Calculated properties

LiHgCd2 [Cmcm] by PBEsol -> thermal pressure coefficient at 300 K (PBEsol) 4.59 MPa/K
Zn2AlSbSe2 [P3m1] by r2SCAN+rVV10 -> mode-averaged longitudinal polar-optical phonon energy 29 meV, total (electronic + ionic) dielectric constant used for polaron modeling 10.7
Tb4CdO4Cl6 [P-3m1], temperature: 300 by r2SCAN+rVV10 -> highest principal lattice thermal conductivity (LTC) at 300 K from an r2SCAN phonon BTE calculation 12.50 W/m·K, average LTC at 300 K excluding isotope scattering, from r2SCAN Boltzmann transport calculations 8.62 W/m·K, four-phonon (4ph) share of scattering among the phonons responsible for heat transport at 300 K from the Peierls–Boltzmann equation in r2SCAN 5 %, phonon mean free path at 50% cumulative lattice thermal conductivity at 300 K (BTE, r2SCAN) 36.0 nm
SrGa2IBr5 [P212121] by r2SCAN+rVV10 -> theoretical density 4.28 g/cm3, decomposition energy (negative if stable) 2 meV per atom, crystal binding energy relative to isolated atoms 3.19 eV per atom
LiAlC [R-3m] by r2SCAN -> total magnetic moment per atom 0.00 μ_B/atom
Na5YO4 [Immm] by DD-r2SCANH with spin-orbit coupling -> computed VBM–CBM gap 5.14 eV
BaZnSi2O6 [C2/c] by r2SCAN -> effective hole mass mh* along the direction of largest mass 9.17 m_0, energy separation between the highest and second-highest valence bands at the VBM k-point 0.21 eV, smallest splitting between the lowest and next conduction bands near the conduction band minimum 1.85 eV, minimum energy spacing between the highest and second-highest valence bands near the band edge 0.04 eV, splitting between the spin-up and spin-down conduction band minima 0.00 eV, absolute VBM offset between spin channels 0.00 eV
LaCu2Al2 [I4/mmm] by r2SCAN -> total magnetic moment per atom 0.00 μ_B/atom
SrCdAsH [P3m1] by r2SCAN -> r2SCAN electronic dielectric constant 8.76
K2Pb7 [P-3m1] by r2SCAN -> atomic volume 35.0 Å^3/atom
Tb2GeTe [R-3m] by HSE06 (remark: 4f levels left out) -> computed VBM–CBM gap 0.00 eV
Dion–Jacobson layered perovskite CsLaNb2O7 by a calculation of effective masses (r2SCAN on HSE06's structure, without spin-orbit coupling) (remark: or more) -> m*e along the heaviest axis 50 m_0, effective hole mass mh* along the direction of largest mass 50 m_0